Formula; Space group; Case; Method; Calculated width of the largest electronic gap close to E_F [eV]; Calculated electronic gap between occupied and empty levels [eV]
Cd4S3Se; P-4m2; neutral S vacancy (site 2 of 2), 32-atom cell; hybrid DFT (HSE06); 2.098; 2.098